{"formula": "orthorhombic Rh2InP (rhodium indium phosphide)", "sg": "No. 59", "xc": "DFT (r2SCAN)", "density of states within about 0.2 eV of the Fermi level [states/eV per atom]": 0.284}
{"formula": "Ti-Mo compound Ti3Mo2", "case": "(0001)-oriented film, ~9 Å thick ({111} of the parent cubic lattice)", "xc": "WC", "density of states within about 0.2 eV of the Fermi level [states/eV per atom]": 1.285}
{"formula": "orthorhombic Ta-Sn compound TaSn2 (010)", "sg": "No. 70", "case": "7.3 Å thick", "xc": "DFT (r2SCAN)", "density of states within about 0.2 eV of the Fermi level [states/eV per atom]": 0.528}
{"formula": "Ti4C2GeSn", "sg": "P-6m2", "case": "(11-20) surface, 7.8 Å film", "xc": "vdW-DF", "density of states within about 0.2 eV of the Fermi level [states/eV per atom]": 0.554}
{"formula": "orthorhombic Co3Al2B2 (cobalt aluminum boride)", "sg": "No. 65", "case": "(100) facet, 5.8 Å thick", "xc": "DFT (r2SCAN)", "remark": "doubtful: the cells may differ in a second way, such as a distortion that only some of them made, so their differences needn't come from the stated change", "density of states within about 0.2 eV of the Fermi level [states/eV per atom]": 0.507, "spin polarisation near the Fermi level [%]": -3.98}
{"formula": "cubic MgPtAs (magnesium platinum arsenide)", "sg": "No. 216", "case": "(110) facet, 8.6 Å thick", "xc": "r2SCAN+SOC", "density of states within about 0.2 eV of the Fermi level [states/eV per atom]": 0.358}
{"formula": "tetragonal Zr2FeSi2 (zirconium iron silicide)", "sg": "No. 127", "case": "(100) facet, 6.1 Å thick", "xc": "BEEF-vdW", "density of states within about 0.2 eV of the Fermi level [states/eV per atom]": 0.843}
{"formula": "tetragonal W-Cr compound WCr (001)", "sg": "No. 129", "case": "12.0 Å thick", "xc": "DFT (PBEsol)", "density of states within about 0.2 eV of the Fermi level [states/eV per atom]": 1.026}